Computed values

Calculations on monoclinic Cu2In2SO3 [Cm] with GGA-PBEsol yield a Poisson's ratio (Hill) of 0.359, a longitudinal wave velocity of the polycrystalline aggregate of 4.391 km/s, a polycrystalline shear wave velocity of 2.060 km/s and a θ_D^el of 283.3 K.

With SevenNet-l3i5 (machine-learned potential), we obtain for MgHe2TiF6 [Fm-3m] a mean atomic volume of 11.7 Å³/atom.

Calculations on PbHg4S5 [Imm2] with GGA-PBEsol yield an E_form of -0.21 eV/atom.

With r²SCAN, we obtain for monoclinic CsBeBrCl2 [Cc] (ε_[100] = -1.2%, uniaxial) an E_strain of 0.270 meV atom⁻¹ and a tension-positive uniaxial stress of -0.239 GPa.

Calculations on monoclinic K2PbHfTe4 [P2/m] (at 0.5 gigapascals) with PET-OMAD-S (machine-learned potential) yield a lowest zone-centre optic mode frequency (negative when imaginary) of 33.07 cm⁻¹.

Calculations on tetragonal B2NP [P-4m2] (at 4 gigapascals) with r²SCAN yield a lowest zone-centre optic mode frequency (negative when imaginary) of 271.9 cm⁻¹, an average lattice thermal conductivity at room temperature of 97.41 W m⁻¹ K⁻¹, a κ_L perpendicular to c at room temperature of 106.2 W m⁻¹ K⁻¹, a c-axis lattice thermal conductivity at room temperature of 79.79 W m⁻¹ K⁻¹ and an average κ_L at room temperature (isotopically pure) of 103.4 W m⁻¹ K⁻¹.

With r²SCAN, we obtain for In3Al3As3N2Sb [Cm] a calculated energy band gap of 0.00 eV.

With PET-OMAD-S (machine-learned potential), we obtain for monoclinic ordered In0.5Al0.5Te [Cc] an E_form of -0.29 eV/atom.

With GGA-PBEsol, we obtain for hexagonal BaSnTeO6 [P-6c2] a lowest zone-centre optic mode frequency (negative when imaginary) of 50.50 cm⁻¹, a direction-averaged optical dielectric constant of 3.528, a mean long-wavelength refractive index of 1.878 and a Δn (n_e − n_o) of -0.143.

With r²SCAN, we obtain for InGa4P5 [R3m] (-2% uniaxial strain along [0001]) a unit cell dimension a of 3.932 angstrom, a cell length c of 47.19 angstrom, a mass density of 4.325 g cm⁻³, a mean nearest-neighbor separation of 2.352 angstrom, a d_min(Ga–first shell) of 2.324 angstrom and a distance from Ga to its farthest first-shell neighbor of 2.384 angstrom.

Calculations on monoclinic silver metaborate [Cc] with HSE yield a calculated E_g^dir of 2.827 eV.

Calculations on tetragonal Rb2TeBr4 [I4/mmm] (with the lattice vectors of Rb2SeBr4) with DD-PBE0 yield a calculated energy band gap of 3.96 eV.

With r²SCAN, we obtain for trigonal lithium hexafluorotitanate [P-31m] (remark: doubtful) a direction-averaged hole mass m_h (harmonic mean) of 2.187 m_0.

With r²SCAN, we obtain for Pd3Au [Cmmm] a mass density of 13.77 g cm⁻³, a mean nearest-neighbor separation of 2.791 angstrom, a unit cell dimension a of 5.582 angstrom, a unit cell dimension b of 7.976 angstrom, a cell length c of 2.796 angstrom and an avg. NN distance at the Pd site (12 neighbors) of 2.802 angstrom.

Calculations on monoclinic La3YO6 [Cm] with GGA-PBEsol yield an ε(0) of 25.3.

With GGA-PBEsol, we obtain for rhombohedral LuIn3GaN5 [R3m] (remark: doubtful: the gap is so narrow that the bands may be inverted) an average electron effective mass of 0.07 m_0.

With HSE, we obtain for tetragonal CuAgZnSiS4 [I-4] a calculated E_g^dir of 2.407 eV and a direction-averaged hole mass m_h (harmonic mean) of 0.558 m_0.

Calculations on trigonal LaSnSbSe6 [P312] with MACE-MPA-0 (machine-learned potential) yield a VRH shear modulus G of 9.03 GPa, a VRH-averaged elastic modulus E of 25.47 GPa, a single-crystal elastic constant C11 of 63.88 GPa, a single-crystal elastic constant C12 of 47.15 GPa, a single-crystal elastic constant C13 of 37.61 GPa and a single-crystal elastic constant C33 of 56.18 GPa.

Calculations on KRbH2F4 [I422] with r²SCAN yield a unit cell dimension a of 5.742 angstrom, a cell length c of 6.993 angstrom, a mass density of 2.918 g cm⁻³, a mean nearest-neighbor separation of 1.560 angstrom, a d_min(H–first shell) of 1.138 angstrom and a distance from H to its farthest first-shell neighbor of 1.138 angstrom.

Calculations on TaSiC2 [Pmn21] with MACE-MPA-0 (machine-learned potential) (remark: without LO-TO splitting) yield a maximum zone-center phonon frequency (no LO-TO splitting) of 552 cm⁻¹.

With GGA-PBEsol, we obtain for orthorhombic Ta2S5 [Cmmm] (remark: without LO-TO splitting) a maximum zone-center phonon frequency (no LO-TO splitting) of 418 cm⁻¹.

Calculations on tetragonal La2Pd2PBiO2 [P4mm] with SevenNet-0 (machine-learned potential) (remark: doubtful: it relaxed to a cell whose proportions differ from the given one's by over 8%) yield an incompressibility of 57 GPa.

With PBEsol+DMFT, we obtain for orthorhombic Ru2C [Pnnm] a maximum dynamically screened moment of a d shell in the paramagnetic state of 0.159 μ_B, a largest unscreened (instantaneous) d-shell local moment of 1.593 μ_B and a quasi-particle mass in units of the bare band mass of 1.223.

With r²SCAN, we obtain for wurtzite germanium carbide a total-energy difference E − E_R3m of 4.33 meV atom⁻¹.

Calculations on trigonal Ga2AlPSb2 [P3m1] with vdW-DF3-opt2 (remark: doubtful: it includes the strain energy of another functional's geometry) yield an E_form of -0.16 eV/atom.

Calculations on B19 TiPd [Pmma] (+2.4% biaxial strain in the (100) plane, other dimensions held) with GGA-PBEsol (remark: without LO-TO splitting) yield a maximum zone-center phonon frequency (no LO-TO splitting) of 224 cm⁻¹.

Calculations on Ru5Ga [Cmmm] with GGA-PBEsol yield an E_form of 0.06 eV/atom.

Calculations on rhombohedral TlInCl3 [R3] (+1.5% (0001) biaxial strain) with WC yield a calculated E_g^dir of 2.230 eV.

With r²SCAN, we obtain for tetragonal K2SrSnTe4 [I-42m] (under uniaxial strain of +1.5% in the [100] direction, other dimensions fixed) a lowest zone-centre optic mode frequency (negative when imaginary) of 48.64 cm⁻¹, a direction-averaged optical dielectric constant of 5.834 and a mean long-wavelength refractive index of 2.415.

Calculations on rhombohedral MgInAlO4 [R3m] (ε_[0001] = +3%, uniaxial) with PBEsol0 yield a calculated energy band gap of 4.82 eV.

With HSE, we obtain for tetragonal AgBiF4 [I41/amd] (+2.4% (001) biaxial strain) an ε_⊥ (normal to the (001) plane) of -1.864 %.

Calculations on rhombohedral ZnPbF6 [R-3] (ε_[1-100] = +2%, uniaxial) with HSE yield a lowest zone-centre optic mode frequency (negative when imaginary) of 79.77 cm⁻¹.